Calculated properties

## NiCo3Si8 (space group Pmmm, No. 47)
SCAN results
DOS near EF (about ±0.4 eV): 0.257 states/eV per atom

## Ti6Nb2Si7Ge (space group Pmmm, No. 47), +2.25% shear strain between [100] and [010]
r2SCAN results
DOS near EF (about ±0.4 eV): 0.550 states/eV per atom
strain energy per atom: 1.643 meV/atom
σ_shear: 1.580 GPa

## ordered Fe2As0.5P0.5 (space group P4mm, No. 99)
revPBE results
DOS near EF (about ±0.4 eV): 0.966 states/eV per atom
highest spin magnetic moment among all atomic sites: 2.393 μB

## MoWTa2Se8 (space group P3m1, No. 156), +3% biaxial strain in the (0001) plane
r²SCAN+rVV10 results
remark: doubtful
DOS near EF (about ±0.4 eV): 0.339 states/eV per atom

## Cu5Mo (space group R-3c, No. 167), +3% biaxial strain in the (0001) plane
r²SCAN+rVV10 results
DOS near EF (about ±0.4 eV): 0.764 states/eV per atom
strain energy per atom: 18.98 meV/atom
direction-averaged in-plane stress σip (positive for tension): 7.720 GPa

## GeTaCSn (space group P3m1, No. 156)
PBE results
remark: doubtful
DOS near EF (about ±0.4 eV): 0.485 states/eV per atom

## MnP-type PdSi (space group Pnma)
PBE results
DOS near EF (about ±0.4 eV): 0.289 states/eV per atom

## Nb2W2SeTe7 (space group Pm, No. 6)
optB88-vdW results
DOS near EF (about ±0.4 eV): 0.450 states/eV per atom

## Pb3Ba (space group R-3m, No. 166)
TPSS results
DOS near EF (about ±0.4 eV): 0.502 states/eV per atom

## W3NbS5Se3 (space group Pm, No. 6), +2.25% biaxial strain in the (001) plane
GFN1-xTB (tight binding) results
DOS near EF (about ±0.4 eV): 0.364 states/eV per atom

## HfNb3Si4 (space group Pmmn)
PBE results
DOS near EF (about ±0.4 eV): 0.485 states/eV per atom

## Nb2W2S7Se (space group Pm), -3.6% uniaxial strain along [100]
LDA results
remark: doubtful
DOS near EF (about ±0.4 eV): 0.456 states/eV per atom

## Ba10InAl10Pb (space group Pmm2)
PBE results
DOS near EF (about ±0.4 eV): 0.573 states/eV per atom

## tetragonal Nb5Ge3, -4.5% biaxial strain in the (110) plane, other dimensions held
LDA results
DOS near EF (about ±0.4 eV): 0.424 states/eV per atom

## Ni3PtTi4Si4 (space group Pm, No. 6), -1.2% biaxial strain in the (001) plane
PBEsol results
remark: doubtful: the average over energy may be far from the value at the Fermi level itself, and can even change the other way
DOS near EF (about ±0.4 eV): 0.492 states/eV per atom

## ordered PdTe0.5Se1.5 (space group Pc, No. 7), -4.5% biaxial strain in the (001) plane
optB86b-vdW results
DOS near EF (about ±0.4 eV): 0.392 states/eV per atom